Q: What does optPBE-vdW give for a neutral Vac(I) center in VNaCs2I6 [P-3m1, no. 164] (30-atom supercell)?
A: The electronic density of states near the Fermi level (within about 0.4 eV) is 0.385 states/eV per atom, the spin polarisation near the Fermi level is 99.81 %, the net spin magnetic moment per cell is 7 Bohr magnetons and the largest atomic spin magnetic moment is 2.234 Bohr magnetons.

Q: What does HSE give for NiCo3La2Si4 [P-4m2, no. 115]?
A: The electronic density of states near the Fermi level (within about 0.4 eV) is 0.396 states/eV per atom, the spin polarisation near the Fermi level is 11.69 % and the largest atomic spin magnetic moment is 1.620 Bohr magnetons.

Task: estimate the r2SCAN+rVV10 result for MoNbTi2Se8 [Cm, no. 8] (remark: doubtful: the cells may be in different spin or electronic states, so their differences needn't come from the stated change).
Answer: electronic density of states near the Fermi level (within about 0.4 eV) 0.458 states/eV per atom and largest atomic spin magnetic moment 0.454 Bohr magnetons

Q: What does r²SCAN give for CoCrV2 [P4/mmm, no. 123] (remark: doubtful)?
A: The electronic density of states near the Fermi level (within about 0.4 eV) is 0.767 states/eV per atom, the spin polarisation near the Fermi level is 63.62 %, the arithmetic mean of the Voigt and Reuss shear moduli is 61.80 GPa, the aggregate Young's modulus Y (VRH) is 166.3 GPa, the c11 is 311.1 GPa and the c12 is 130.4 GPa.

Q: What does N12 give for a W(Mo) center in MoZrHfN3 [P63mc, no. 186] (1 of 8 replaced)?
A: The electronic density of states near the Fermi level (within about 0.4 eV) is 0.474 states/eV per atom.

Q: What does GGA-PBEsol give for Zn14AgHf [Amm2, no. 38]?
A: The electronic density of states near the Fermi level (within about 0.4 eV) is 0.295 states/eV per atom.

Task: estimate the GGA-PBEsol result for a Cr(Nb) center in body-centered cubic Nb (1 of 32 replaced).
Answer: electronic density of states near the Fermi level (within about 0.4 eV) 1.378 states/eV per atom

Task: estimate the HSE12 result for a Mn(Cu) center in Cu3Ir4O12 [Im-3, no. 204] (1 of 6 replaced) (remark: doubtful: the cell isn't fully relaxed).
Answer: electronic density of states near the Fermi level (within about 0.4 eV) 0.141 states/eV per atom, spin polarisation near the Fermi level -99.52 %, net spin magnetic moment per cell 18 Bohr magnetons and largest atomic spin magnetic moment 3.502 Bohr magnetons

Q: What does HSE give for a neutral C interstitial in Pd3NiSb8 [R-3] (24-atom cell)?
A: The electronic density of states near the Fermi level (within about 0.4 eV) is 0.306 states/eV per atom.

Task: estimate the r²SCAN result for a neutral V(P) center (site 2 of 2) in Ta5As2P3 [P-6m2, no. 187] (30-atom supercell).
Answer: electronic density of states near the Fermi level (within about 0.4 eV) 0.288 states/eV per atom

Q: What does GGA-PBEsol give for LaCdMg3Sr3 [I4mm, no. 107]?
A: The electronic density of states near the Fermi level (within about 0.4 eV) is 0.897 states/eV per atom and the mixing enthalpy with respect to P4/mmm Sr3Mg4La and P4/mmm Sr3Cd4La is 3.176 meV atom⁻¹.

Q: What does r2SCAN+rVV10 give for a neutral V(Ge) center in Zn3Y2Ge [Fmmm, no. 69] (36-atom supercell)?
A: The electronic density of states near the Fermi level (within about 0.4 eV) is 0.533 states/eV per atom.